Calculated properties

| formula | space group | method | remark | energy of formation [eV/atom] |
|---|---|---|---|---|
| SrInSn | P63/mmc | LAK | doubtful: it includes the strain energy of another functional's geometry | -0.5 |
| Ruddlesden–Popper Ba3Zr2O7 | - | SevenNet-l3i5 (machine-learned potential) | - | -3.1 |